{"compound": "reaction Al(dmap)* → Al* + dmap* on Al-terminated θ-CuAl2(001) precovered with 2.7 dmap per nm²", "system": "1.83 nm² cell, dmap: 1-dimethylamino-2-propoxide", "method": "rev-vdW-DF2", "remark": "this method missed its lab check on clean surfaces' barriers; the surface itself rearranges; the layer rearranges into a higher form than its reference, and a lower one may exist; the search may have missed a lower arrangement of the layer; only an estimate, as no saddle converged", "activation barrier relative to the adsorbed reactant [eV]": 0.84}
{"compound": "HI_ads → H_ads + I_ads on Mo5Si3(110), Si-terminated", "method": "r2SCAN+rVV10//rev-vdW-DF2", "remark": "the same calculation in rev-vdW-DF2 missed its lab check", "activation barrier relative to the adsorbed reactant [eV]": 0.10, "saddle-point energy with respect to the gaseous reactant [eV]": -0.47}
{"compound": "the reaction Al(iPr-amd)Cl2* → Al(iPr-amd)Cl* + Cl* on Al-terminated NiAl(100)", "system": "iPr-amd: N,N'-diisopropylacetamidinate", "method": "RPBE//rev-vdW-DF2", "activation barrier relative to the adsorbed reactant [eV]": 0.33, "saddle-point energy with respect to the gaseous reactant [eV]": 0.22}
{"compound": "the reaction Al(acac)(CH3)2* → Al(acac)(CH3)* + CH3* on Mo(321)", "system": "acac: acetylacetonate", "method": "rev-vdW-DF2", "remark": "this method missed its lab check", "activation barrier relative to the adsorbed reactant [eV]": 0.16, "saddle-point energy with respect to the gaseous reactant [eV]": -3.43}